Relaxed structures from a DFT study of interstitial N near the interface of amorphous HfO2 on amorphous In3GaZn2O8

They can include metastable forms and reference structures, such as a clean host or a free molecule. Learned potentials proposed many of the starting structures, and made any amorphous part.

A periodic cell (Ga10Hf40In30NO160Zn20, charge +4, net moment 1 μB), relaxed in r2SCAN:
261
Lattice="11 0 0 0 11 0 0 0 26.6804" pbc="T T T"
O 5.872 8.394 0.092
In 1.624 9.253 0.233
O 5.02 0.14 0.513
Ga 0.874 4.176 0.737
O 3.343 8.172 0.71
In 9.452 1.907 0.755
O 4.738 5.495 0.843
O 10.545 5.482 0.963
Zn 5.253 2.042 1.139
O 6.709 4.757 1.187
O 0.116 7.944 1.165
O 8.553 7.111 1.413
N 5.842 5.613 1.465
O 7.547 9.677 1.531
In 9.687 9.587 1.697
Zn 6.852 7.819 1.832
O 0.72 10.342 1.827
In 1.964 1.049 1.878
O 1.961 5.27 1.936
In 4.676 9.606 1.868
O 0.807 2.767 1.981
In 8.748 5.261 2.327
O 3.671 2.23 2.407
O 9.217 3.27 2.414
Ga 0.545 6.544 2.388
In 3.485 6.682 2.388
Zn 7.21 0.387 2.463
O 9.231 0.574 2.462
O 6.49 2.29 2.657
O 5.171 7.806 2.931
O 3.075 10.513 2.918
Zn 2.915 3.834 3.189
O 1.834 7.485 3.358
O 5.716 10.644 3.52
O 4.459 5.044 3.682
O 10.277 6.025 3.668
In 1.452 9.456 3.726
Zn 4.252 0.901 3.843
Zn 5.863 3.736 3.787
O 10.229 9.211 3.826
Zn 8.112 2.434 3.879
In -0.001 3.282 3.895
O 7.401 5.237 3.973
O 0.706 1.208 4.268
In 9.902 0.182 4.556
O 7.343 8.044 4.632
O 1.76 4.019 4.717
In 5.681 6.624 4.714
In 9.345 7.533 4.743
O 7.926 0.658 4.889
O 9.391 3.331 5.201
In 6.61 9.863 5.282
O 3.509 1.359 5.51
O 6.749 3.112 5.585
O 3.738 6.96 5.635
Ga 7.939 4.619 5.735
O 1.831 9.46 5.777
In 1.544 1.069 6.245
In 2.59 5.251 6.178
O 4.737 9.681 6.323
O 6.403 5.656 6.382
O 10.609 0.051 6.54
Ga 3.293 8.506 6.513
O 9.889 8.048 6.628
Ga 4.265 0.388 6.907
In 7.576 1.422 6.879
Zn 5.418 3.519 6.993
O 9.037 5.317 7.076
Zn 0.35 9.214 7.055
O 7.43 10.323 7.153
O 5.561 1.538 7.46
O 3.829 4.348 7.533
O 1.004 5.487 7.455
In 10.59 3.956 7.732
O 2.747 0.295 7.922
O 0.837 2.241 7.904
Ga 9.164 6.977 7.908
O 9.027 2.374 7.98
Zn 6.262 6.095 8.201
O 2.758 8.106 8.231
In 10.243 0.589 8.553
O 7.57 7.479 8.738
O 6.328 4.117 8.798
O 0.493 9.806 8.91
Zn 1.466 6.693 8.961
In 7.034 9.608 9.054
Zn 2.137 1.92 9.341
O 10.42 6.973 9.268
Zn 5.418 1.258 9.455
In 2.636 9.781 9.545
In 4.295 4.47 9.613
O 4.999 10.329 9.59
O 7.301 1.223 9.68
O 9.034 10.019 9.705
In 7.972 3.328 9.772
O 9.98 4.238 9.778
O 3.998 2.435 9.869
O 5.247 6.454 9.856
Ga 10.504 8.782 10.244
O 2.625 5.651 10.258
O 10.394 1.207 10.502
O 1.331 8.022 10.72
O 2.325 0.456 10.751
Ga 9.789 5.898 10.793
In 6.997 7.047 11.031
In 3.725 7.199 11.148
In 8.488 0.53 11.236
O 1.65 2.95 11.186
O 7.998 5.247 11.209
O 6.705 9.095 11.179
O 9.178 7.651 11.31
In 10.595 3.026 11.579
O 3.555 9.167 11.614
Ga 5.182 10.097 11.568
Zn 0.73 0.364 11.771
O 8.492 2.663 11.782
In 3.587 1.9 11.911
O 4.07 4.073 12.084
In 2.029 4.769 12.124
O 10.785 9.691 12.092
O 5.473 0.872 12.219
O 10.858 5.2 12.185
O 5.38 6.781 12.564
In 1.309 8.336 12.802
Zn 8.07 4.176 12.922
O 10.866 1.509 13.146
In 9.112 8.759 13.084
O 8.142 10.718 13.083
O 2.576 6.594 13.215
Ga 5.002 5.106 13.255
O 2.708 0.989 13.606
O 5.245 9.846 13.683
O 6.421 4.123 13.82
O 10.685 7.455 13.873
O 1.255 3.901 13.982
O 7.711 7.671 14.069
Zn 5.857 8.03 14.051
Hf 6.368 0.428 14.227
O 9.279 4.409 14.437
Hf 10.984 5.545 14.397
Zn 3.433 10.308 14.37
Zn 9.735 0.661 14.51
Hf 1.282 1.968 14.638
O 2.19 8.791 14.706
O 4.34 5.32 15.004
O 5.209 1.953 15.095
Hf 3.14 6.987 15.332
O 0.476 0.072 15.425
O 8.094 0.452 15.403
O 10.344 2.47 15.58
Zn 8.296 6.802 15.613
O 4.862 8.018 15.728
Hf 5.819 3.915 15.771
O 1.485 5.927 15.848
O 2.449 2.373 16.245
O 5.847 10.763 16.189
O 9.963 5.957 16.25
O 3.137 10.693 16.334
O 7.447 2.798 16.413
O 7.07 5.394 16.409
Hf 9.148 3.932 16.528
Hf 1.332 9.758 16.658
Hf 4.342 1.221 16.826
O 7.62 7.952 17.096
Hf 7.828 0.923 17.309
O 2.488 7.84 17.309
O 10.802 8.288 17.339
Hf 5.817 8.981 17.288
O 4.64 3.47 17.369
O 0.137 4.12 17.573
Hf 0.61 6.401 17.659
O 9.538 10.693 17.677
Hf 2.032 3.324 17.929
O 9.292 2.118 18.186
O 5.952 1.298 18.278
O 8.64 4.689 18.308
Hf 7.061 6.05 18.388
O 5.278 7.327 18.411
Hf 9.07 8.822 18.356
O 7.264 10.076 18.526
O 1.382 10.624 18.49
O 3.386 1.869 18.674
O 2.173 5.221 18.725
O 4.577 9.822 18.749
O 0.899 2.117 19.08
Hf 3.469 8.091 19.181
Hf 10.532 0.53 19.264
Hf 5.225 2.996 19.391
Hf 10.105 3.678 19.452
O 6.096 4.767 19.47
O 10.678 5.867 19.538
O 8.33 7.202 19.525
O 1.442 7.727 19.778
O 10.143 9.421 19.944
Hf 2.614 0.562 20.061
Hf 6.241 10.999 20.16
O 6.814 2.223 20.468
O 3.659 6.658 20.605
O 9.893 1.938 20.696
Hf 1.523 5.789 20.666
O 4.559 1.056 20.752
O 8.763 4.464 20.791
O 2.951 9.598 20.78
O 0.745 0.12 21.002
O 0.553 3.986 21.03
O 4.277 3.717 21.062
O 7.968 10.846 21.097
Hf 9.305 6.35 21.177
Hf 0.702 9.035 21.27
O 2.324 1.927 21.615
O 5.815 9.6 21.689
Hf 7.457 3.419 21.908
O 0.123 6.948 21.948
Hf 0.386 2.11 22.045
Hf 4.423 5.539 22.096
O 7.979 7.595 22.121
O 6.412 5.149 22.443
Hf 4.112 2.181 22.577
O 2.331 5.685 22.559
Hf 3.998 9.243 22.623
Hf 7.901 9.56 22.561
O 10.073 9.361 22.74
O 1.995 8.551 22.883
O 8.903 5.424 23.088
O 3.951 0.157 23.169
O 6.151 2.306 23.192
O 8.79 2.666 23.255
O 4.778 7.351 23.282
O 4.053 4.088 23.501
O 0.594 0.663 23.699
O 0.407 3.239 23.779
Hf 7.247 6.555 23.777
Hf 1.418 6.866 23.892
O 8.502 10.872 24.152
O 7.109 8.537 24.37
Hf 9.733 4.203 24.509
Hf 7.472 1.618 24.619
O 3.219 2.049 24.591
Hf 10.428 10.212 24.56
O 6.072 0.102 24.836
O 3.814 9.281 24.838
O 10.932 5.928 24.928
O 5.656 5.777 25.133
O 2.91 6.255 25.243
O 0.566 8.521 25.217
Hf 4.099 0.27 25.269
Hf 1.111 1.91 25.271
Hf 3.859 4.149 25.412
O 8.35 6.018 25.476
Hf 4.518 7.514 25.49
O 8.23 3.277 25.635
Zn 6.798 4.437 25.897
O 10.693 0.606 26.109
O 5.341 2.985 26.11
O 9.207 9.105 26.14
Hf 7.217 9.857 26.078
O 10.69 3.194 26.216
O 2.198 3.534 26.309
Hf 9.884 7.077 26.346
O 2.312 0.339 26.429
O 7.814 0.853 26.575

A periodic cell (Ga10Hf40In30NO160Zn20, charge +3), relaxed in HSE06:
261
Lattice="11 0 0 0 11 0 0 0 26.6804" pbc="T T T"
O 5.862 8.432 0.088
In 1.616 9.252 0.232
O 4.963 0.174 0.534
In 9.414 1.924 0.722
O 3.333 8.192 0.708
Ga 0.876 4.18 0.755
O 4.757 5.543 0.851
O 10.576 5.511 0.964
Zn 5.244 2.06 1.163
O 6.695 4.786 1.194
O 0.08 7.986 1.166
N 5.859 5.662 1.431
O 8.521 7.064 1.359
O 7.587 9.682 1.519
In 9.711 9.661 1.678
In 2.008 1.06 1.827
Zn 6.862 7.847 1.839
O 0.733 10.375 1.815
O 1.969 5.307 1.933
In 4.66 9.616 1.857
O 0.89 2.791 2.023
In 8.764 5.27 2.336
O 3.681 2.232 2.446
O 9.266 3.298 2.358
Ga 0.541 6.578 2.376
In 3.479 6.707 2.39
Zn 7.203 0.374 2.481
O 9.224 0.62 2.466
O 6.514 2.299 2.659
O 5.158 7.821 2.926
O 3.062 10.521 2.906
Zn 2.91 3.862 3.182
O 1.83 7.537 3.318
O 5.699 10.637 3.521
O 10.253 6.106 3.647
O 4.474 5.063 3.661
In 1.439 9.49 3.719
Zn 8.146 2.441 3.818
Zn 5.885 3.751 3.792
O 10.222 9.262 3.815
Zn 4.218 0.883 3.875
In 0.029 3.249 3.908
O 7.41 5.233 3.962
O 0.681 1.207 4.326
In 9.883 0.198 4.589
O 7.328 8.071 4.595
O 1.753 4.068 4.711
In 5.668 6.629 4.706
In 9.325 7.593 4.72
O 7.911 0.659 4.884
O 9.375 3.332 5.13
In 6.586 9.866 5.285
O 3.485 1.309 5.553
O 6.738 3.135 5.612
O 3.717 6.954 5.633
Ga 7.941 4.621 5.729
O 1.804 9.454 5.763
In 2.578 5.25 6.202
In 1.53 1.016 6.287
O 4.72 9.667 6.319
O 6.454 5.727 6.359
Ga 3.267 8.504 6.504
O 10.584 0.031 6.563
O 9.883 8.004 6.611
In 7.561 1.425 6.869
Ga 4.257 0.357 6.959
Zn 5.413 3.49 7.029
O 9.048 5.269 7.084
Zn 0.325 9.195 7.064
O 7.402 10.33 7.146
O 5.555 1.522 7.464
O 3.861 4.401 7.534
O 1.011 5.454 7.487
In 10.599 3.938 7.778
O 2.727 0.251 7.945
O 0.834 2.224 7.906
Ga 9.153 6.939 7.896
O 9.029 2.35 7.952
Zn 6.247 6.079 8.195
O 2.703 8.12 8.209
In 10.211 0.579 8.573
O 7.564 7.469 8.714
O 6.325 4.112 8.804
O 0.445 9.796 8.917
Zn 1.452 6.693 8.986
In 7.029 9.589 9.045
O 10.392 6.961 9.267
Zn 2.111 1.904 9.374
Zn 5.428 1.276 9.486
In 4.282 4.464 9.625
In 2.573 9.754 9.566
O 5.035 10.349 9.55
O 7.311 1.287 9.707
O 8.996 10.037 9.717
In 7.977 3.342 9.775
O 9.968 4.223 9.785
O 3.98 2.439 9.876
O 5.238 6.426 9.862
O 2.631 5.664 10.269
Ga 10.47 8.787 10.266
O 10.382 1.211 10.508
O 1.287 8.034 10.724
O 2.301 0.439 10.761
Ga 9.779 5.903 10.793
In 6.986 7.03 11.015
O 6.646 9.041 11.133
O 1.629 2.959 11.175
O 7.994 5.256 11.179
In 3.753 7.168 11.19
In 8.486 0.568 11.25
O 9.162 7.658 11.316
O 3.557 9.144 11.527
Ga 5.168 10.093 11.53
In 10.591 3.018 11.607
Zn 0.72 0.374 11.825
O 8.502 2.692 11.79
In 3.554 1.892 11.925
O 4.046 4.069 12.076
In 2.017 4.77 12.113
O 10.77 9.689 12.096
O 5.426 0.856 12.188
O 10.857 5.21 12.164
O 5.398 6.749 12.573
In 1.298 8.332 12.803
Zn 8.055 4.205 12.918
O 8.026 10.673 13.008
In 9.1 8.786 13.086
O 10.855 1.516 13.164
O 2.596 6.603 13.176
Ga 4.979 5.08 13.263
O 2.664 1.02 13.607
O 5.201 9.838 13.666
O 6.394 4.085 13.792
O 10.686 7.484 13.861
O 1.248 3.948 13.96
Zn 5.869 8.04 14.036
O 7.726 7.723 14.105
Hf 6.376 0.382 14.205
O 9.202 4.602 14.423
Hf 10.975 5.582 14.377
Zn 3.391 10.358 14.365
Zn 9.817 0.758 14.698
Hf 1.223 2.043 14.692
O 2.225 8.769 14.686
O 4.335 5.293 15.002
O 5.239 1.917 15.088
Hf 3.165 6.982 15.33
O 8.113 0.403 15.372
O 0.541 10.997 15.404
Zn 8.291 6.716 15.583
O 10.463 2.454 15.672
O 4.892 7.991 15.729
Hf 5.858 3.889 15.758
O 1.498 5.941 15.829
O 2.497 2.382 16.25
O 5.88 10.738 16.191
O 10.013 5.939 16.265
O 7.516 2.781 16.365
Hf 9.26 3.865 16.432
O 6.996 5.416 16.407
O 3.171 10.677 16.355
Hf 1.363 9.743 16.657
Hf 4.37 1.215 16.815
O 7.654 7.915 17.1
Hf 7.846 0.893 17.29
O 2.532 7.814 17.311
O 10.837 8.262 17.347
Hf 5.857 8.943 17.283
O 4.714 3.419 17.362
O 0.157 4.114 17.612
Hf 0.623 6.369 17.642
O 9.56 10.662 17.657
Hf 2.023 3.289 17.939
O 8.664 4.633 18.235
O 5.98 1.273 18.282
O 9.251 2.039 18.291
Hf 9.097 8.796 18.335
Hf 7.102 5.998 18.376
O 5.309 7.304 18.415
O 7.292 10.054 18.51
O 1.387 10.61 18.501
O 3.402 1.865 18.676
O 2.189 5.185 18.728
O 4.634 9.782 18.775
O 0.9 2.084 19.096
Hf 3.506 8.063 19.173
Hf 10.516 0.511 19.274
Hf 5.247 2.972 19.386
Hf 10.079 3.649 19.435
O 6.124 4.735 19.471
O 10.691 5.862 19.543
O 8.358 7.178 19.516
O 1.474 7.708 19.785
O 10.156 9.404 19.939
Hf 2.605 0.555 20.048
Hf 6.235 10.966 20.136
O 6.806 2.199 20.496
O 3.675 6.629 20.597
O 4.561 1.032 20.744
O 9.905 1.927 20.731
Hf 1.529 5.772 20.652
O 8.744 4.464 20.759
O 2.96 9.59 20.777
O 0.754 0.11 21.007
O 0.545 3.981 21.026
O 4.304 3.705 21.065
O 7.968 10.805 21.069
Hf 9.322 6.336 21.157
Hf 0.723 9.025 21.247
O 2.337 1.922 21.607
O 5.823 9.59 21.703
Hf 7.456 3.42 21.901
O 0.137 6.946 21.948
Hf 0.402 2.116 22.037
Hf 4.424 5.527 22.094
O 7.997 7.579 22.118
O 6.413 5.149 22.447
Hf 7.911 9.543 22.541
Hf 4.122 2.17 22.562
O 2.336 5.683 22.552
Hf 4.002 9.249 22.618
O 10.079 9.355 22.742
O 2 8.553 22.878
O 8.907 5.402 23.065
O 3.96 0.16 23.175
O 6.154 2.309 23.206
O 8.772 2.675 23.266
O 4.768 7.355 23.28
O 4.052 4.075 23.491
O 0.593 0.669 23.702
O 0.388 3.237 23.786
Hf 7.262 6.541 23.765
Hf 1.411 6.872 23.867
O 8.493 10.856 24.138
O 7.122 8.518 24.368
Hf 9.72 4.216 24.515
Hf 10.434 10.211 24.544
Hf 7.48 1.606 24.603
O 3.211 2.051 24.592
O 3.818 9.286 24.831
O 6.069 0.101 24.856
O 10.93 5.944 24.923
O 5.67 5.788 25.127
O 2.922 6.257 25.23
O 0.585 8.541 25.215
Hf 4.094 0.273 25.268
Hf 1.095 1.919 25.265
Hf 3.831 4.154 25.394
O 8.372 5.979 25.447
Hf 4.525 7.518 25.471
O 8.224 3.259 25.641
Zn 6.777 4.412 25.9
O 10.669 0.623 26.097
O 5.3 3.023 26.143
O 9.22 9.104 26.124
Hf 7.236 9.846 26.058
O 10.69 3.205 26.236
O 2.186 3.535 26.311
O 2.294 0.341 26.417
Hf 9.87 7.076 26.353
O 7.812 0.842 26.559

A periodic cell (Ga10Hf40In30NO160Zn20, charge +3), relaxed in HSE06:
261
Lattice="11 0 0 0 11 0 0 0 26.6804" pbc="T T T"
O 5.884 8.406 0.065
In 1.63 9.261 0.237
O 4.975 0.154 0.526
In 9.419 1.897 0.739
Ga 0.89 4.172 0.742
O 3.357 8.194 0.69
O 4.859 5.524 0.919
O 10.601 5.503 0.94
Zn 5.243 2.035 1.151
O 6.8 4.777 1.239
O 0.136 7.969 1.155
O 8.595 7.113 1.403
N 5.956 5.644 1.495
O 7.557 9.685 1.512
In 9.691 9.597 1.692
Zn 6.876 7.824 1.789
O 0.715 10.367 1.826
In 1.991 1.056 1.86
O 2.027 5.314 1.885
In 4.676 9.614 1.867
O 0.935 2.826 2.055
In 8.851 5.276 2.335
O 9.275 3.279 2.392
Ga 0.609 6.574 2.363
In 3.532 6.707 2.366
Zn 7.206 0.37 2.498
O 9.224 0.58 2.457
O 3.703 2.232 2.48
O 6.531 2.296 2.629
O 5.195 7.817 2.909
O 3.047 10.5 2.902
Zn 2.872 3.875 3.15
O 1.896 7.533 3.304
O 5.684 10.656 3.53
O 10.383 6.054 3.638
O 4.524 5.042 3.684
In 1.409 9.456 3.715
Zn 5.658 3.529 3.817
O 10.177 9.188 3.808
Zn 4.168 0.83 3.902
Zn 8.128 2.467 3.852
In 0.026 3.275 3.938
O 7.706 5.586 4.091
O 0.654 1.209 4.316
In 9.868 0.151 4.561
O 1.767 4.087 4.708
In 5.699 6.635 4.726
In 9.216 7.455 4.662
O 7.261 8.127 4.723
O 7.912 0.68 4.885
O 9.383 3.35 5.172
In 6.556 9.92 5.322
O 6.738 3.16 5.482
O 3.453 1.343 5.554
O 3.735 6.98 5.641
Ga 7.963 4.644 5.722
O 1.782 9.467 5.758
In 2.579 5.276 6.202
In 1.5 1.002 6.281
O 4.688 9.73 6.333
O 6.366 5.607 6.38
O 10.551 0.027 6.547
O 9.859 7.953 6.536
Ga 3.261 8.533 6.504
In 7.565 1.454 6.866
Ga 4.243 0.424 6.974
Zn 5.453 3.598 6.994
Zn 0.26 9.177 7.02
O 8.999 5.261 7.143
O 7.391 10.38 7.171
O 5.558 1.6 7.428
O 3.829 4.382 7.533
O 0.998 5.471 7.477
In 10.592 3.951 7.774
O 2.712 0.281 7.95
O 0.809 2.223 7.898
Ga 9.151 6.959 7.882
O 9.02 2.369 7.957
Zn 6.267 6.096 8.204
O 2.711 8.132 8.209
In 10.203 0.586 8.566
O 7.559 7.497 8.695
O 6.321 4.126 8.813
O 0.423 9.789 8.878
Zn 1.447 6.71 8.977
In 7.019 9.611 9.052
O 10.383 6.981 9.259
Zn 2.104 1.914 9.36
Zn 5.434 1.317 9.464
O 5.035 10.39 9.543
In 4.272 4.476 9.609
In 2.549 9.764 9.556
O 7.309 1.311 9.711
O 8.99 10.051 9.723
In 7.979 3.363 9.777
O 9.975 4.236 9.789
O 3.972 2.451 9.872
O 5.24 6.438 9.861
O 2.627 5.684 10.263
Ga 10.46 8.8 10.257
O 10.38 1.222 10.502
O 1.276 8.056 10.714
O 2.289 0.448 10.754
Ga 9.778 5.917 10.787
In 6.983 7.043 11.019
O 6.628 9.052 11.127
O 1.628 2.974 11.169
O 7.993 5.269 11.174
In 3.758 7.183 11.183
In 8.484 0.587 11.25
O 9.154 7.671 11.312
O 3.551 9.159 11.515
Ga 5.156 10.117 11.516
In 10.593 3.031 11.601
Zn 0.714 0.386 11.823
O 8.506 2.707 11.792
In 3.548 1.905 11.916
O 4.042 4.082 12.073
In 2.016 4.786 12.106
O 10.764 9.701 12.094
O 5.419 0.87 12.192
O 10.857 5.228 12.162
O 5.396 6.76 12.573
In 1.295 8.344 12.796
Zn 8.055 4.219 12.916
O 8.018 10.681 13.001
In 9.099 8.798 13.084
O 10.853 1.528 13.161
O 2.595 6.618 13.171
Ga 4.976 5.089 13.259
O 2.66 1.032 13.6
O 5.195 9.849 13.664
O 6.393 4.095 13.789
O 10.685 7.497 13.86
O 1.248 3.96 13.955
Zn 5.867 8.054 14.032
O 7.724 7.735 14.104
Hf 6.373 0.39 14.199
O 9.199 4.619 14.422
Hf 10.975 5.594 14.374
Zn 3.386 10.371 14.359
Zn 9.817 0.771 14.696
Hf 1.224 2.057 14.687
O 2.222 8.78 14.683
O 4.335 5.302 15
O 5.24 1.925 15.088
Hf 3.165 6.992 15.325
O 0.542 0.009 15.402
O 8.114 0.41 15.367
Zn 8.29 6.723 15.578
O 10.463 2.466 15.668
O 4.893 7.999 15.727
Hf 5.859 3.896 15.754
O 1.499 5.951 15.825
O 2.499 2.391 16.246
O 5.884 10.745 16.191
O 10.015 5.948 16.266
O 7.517 2.788 16.362
Hf 9.259 3.876 16.43
O 7 5.42 16.407
O 3.171 10.686 16.351
Hf 1.364 9.751 16.65
Hf 4.374 1.22 16.813
O 7.656 7.918 17.101
Hf 7.848 0.898 17.285
O 2.533 7.819 17.308
O 10.84 8.269 17.346
Hf 5.859 8.949 17.28
O 4.718 3.426 17.361
O 0.16 4.119 17.611
Hf 0.626 6.375 17.639
O 9.562 10.666 17.654
Hf 2.027 3.294 17.937
O 8.665 4.636 18.237
O 5.986 1.279 18.281
O 9.254 2.042 18.288
Hf 9.1 8.799 18.333
Hf 7.106 6.005 18.375
O 5.312 7.311 18.413
O 7.295 10.058 18.51
O 1.39 10.614 18.498
O 3.406 1.87 18.674
O 2.194 5.19 18.726
O 4.633 9.788 18.769
O 0.904 2.088 19.093
Hf 3.508 8.068 19.168
Hf 10.52 0.514 19.269
Hf 5.254 2.979 19.382
Hf 10.084 3.651 19.433
O 6.125 4.745 19.474
O 10.695 5.863 19.544
O 8.364 7.18 19.518
O 1.476 7.71 19.784
O 10.158 9.409 19.938
Hf 2.608 0.558 20.043
Hf 6.241 10.969 20.134
O 6.811 2.206 20.496
Hf 1.534 5.772 20.648
O 3.681 6.637 20.595
O 4.565 1.031 20.741
O 9.91 1.928 20.728
O 8.75 4.464 20.761
O 2.961 9.592 20.774
O 0.757 0.112 21.004
O 0.549 3.981 21.028
O 4.303 3.704 21.057
O 7.969 10.811 21.075
Hf 9.327 6.334 21.157
Hf 0.726 9.027 21.245
O 2.341 1.921 21.607
O 5.827 9.582 21.693
Hf 7.466 3.42 21.905
Hf 0.405 2.115 22.037
O 0.144 6.941 21.951
Hf 4.436 5.524 22.081
O 8.003 7.571 22.122
O 6.42 5.147 22.452
O 2.348 5.679 22.547
Hf 7.917 9.537 22.539
Hf 4.13 2.164 22.555
Hf 4.008 9.245 22.609
O 10.084 9.351 22.739
O 2.004 8.552 22.876
O 8.909 5.391 23.075
O 3.968 0.154 23.169
O 6.163 2.309 23.205
O 8.788 2.665 23.262
O 4.772 7.35 23.279
O 4.061 4.07 23.48
O 0.601 0.658 23.701
O 0.393 3.228 23.794
Hf 7.271 6.538 23.776
Hf 1.424 6.865 23.857
O 8.499 10.848 24.141
O 7.128 8.521 24.358
Hf 9.728 4.211 24.518
Hf 10.439 10.204 24.545
Hf 7.492 1.607 24.597
O 3.222 2.044 24.588
O 3.819 9.284 24.823
O 6.073 0.106 24.853
O 10.948 5.931 24.911
O 5.675 5.78 25.139
O 2.934 6.241 25.23
O 0.583 8.526 25.219
Hf 4.099 0.265 25.262
Hf 1.101 1.905 25.268
Hf 3.832 4.149 25.378
O 8.389 6.006 25.463
Hf 4.531 7.516 25.461
O 8.222 3.269 25.629
Zn 6.775 4.41 25.931
O 10.682 0.607 26.097
O 9.226 9.104 26.133
Hf 7.239 9.849 26.053
O 5.296 3.035 26.16
O 10.69 3.179 26.253
O 2.189 3.523 26.296
Hf 9.913 7.083 26.338
O 2.305 0.344 26.435
O 7.817 0.848 26.551
